Calculated properties

- non-crystalline In–Ga–Zn oxide with [In]:[Ga]:[Zn] = 5:1:3, O atom (bonded to 3 In at 2.06 to 2.17 Å), defect-free quenched configuration #1: r²SCAN with semicore states (remark: such values missed their lab check; a learned potential made the glass; the sign means little, as η is near 1) ¹⁷O QCC (C_Q) 3.44 MHz
- bare Cu(100), ordered monolayer of the phosphonic acid C10H6F17O3P (R-PO(OH)2 → RPO3H* + ½ H2, R = 1H,1H,2H,2H-perfluorodecyl), 3.16 molecules per nm², 1 per cell: rev-vdW-DF2 (remark: this kind of calculation missed its lab check) monolayer thickness (top atom of the uncoated surface to top atom of the molecules, excluding H) 13.6 Å
- macedonite (lead titanate), interstitial Cl (Cl_i): DFT-r2SCAN (remark: the guest may have taken a host atom's site) Bader charge on Cl for defect charge state q = +1 -0.67 e, Bader charge on Cl for defect charge state q = -1 -0.68 e
- β-Si3N4(0001) with 6.0 OH and 6.0 NH per nm², reaction O-H* + MoO2Br2 → O-MoOBr2(OH)*, 1.50 nm² cell: HSE06-D3(BJ)//r²SCAN+rVV10 (remark: r2SCAN+rVV10 missed its lab check on barriers; a lower path may exist; the slab has a lower form) activation barrier relative to the adsorbed state 1.44 eV, transition-state energy referenced to the reactants at infinite separation 0.53 eV
- the reaction Mo(NH)Cl2* → MoCl2* + NH* on Mo/N-terminated β-Mo2N(001): harmonic transition-state theory on rev-vdW-DF2 (remark: this method missed its lab check on barriers) log10(k_1/s⁻¹), forward step, T = 200 °C 1.4, log10(k_1/s⁻¹), forward step, T = 300 °C 3.3, log10(k_1/s⁻¹), forward step, T = 400 °C 4.7, log10 of the reverse rate constant in s⁻¹ at 300 °C, per site at unit coverages 2.5
- OH-terminated amorphous HfO2 (6.7 OH nm⁻²), reaction MoO2Cl2 → MoO2Cl* + Cl*, A = 1.19 nm², P = 10 Pa: transition-state theory on r²SCAN+rVV10 (remark: this method missed its lab check on sticking probabilities; a higher saddle may lie on the way; one patch of a glass that a learned potential made; other bonds change too; the product can fall back, so it assumes a further step that takes 1 s; the saddle may be that of another motion) log10 of the site-normalized net reaction rate in s⁻¹ at 150 °C, with competing channels neglected 0.2, log10 of the site-normalized net reaction rate in s⁻¹ at 250 °C, with competing channels neglected 0.2, log10 of the site-normalized net reaction rate in s⁻¹ at 350 °C, with competing channels neglected 0.2, log10 of the site-normalized net reaction rate in s⁻¹ at 450 °C, with competing channels neglected -1.2
- clean Ru(0001), reaction Ru(tmm)(CO)3 → Ru(tmm)(CO)2* + CO* (Ru(tmm)(CO)3 = tricarbonyl(trimethylenemethane)ruthenium) at a full inhibitor layer of benzotriazole (bound by benzotriazole → C6H5N3*; 1.9 per nm²), less one molecule per cell,, 1.57 nm² surface unit cell: r²SCAN+rVV10 (remark: not checked against measurements) transition-state energy referenced to the reactants at infinite separation -3.84 eV, increase in TS energy caused by the inhibitor, relative to the uninhibited surface, each at its best site 0.10 eV, adsorbed-product state energy with respect to the isolated reactants -4.00 eV
- CuAu-I AlGaAs2, Li atom occupying a Ga lattice site (Li_Ga), alloy with an ordered atomic arrangement: DFT-r2SCAN distance between Li and its nearest neighbor As in the -1 charge state 2.43 Å, Δr(Li) from the lattice site, q = -1 0.02 Å, distance between Li and its nearest neighbor As in the -2 charge state 2.43 Å, Δr(Li) from the lattice site, q = -2 0.03 Å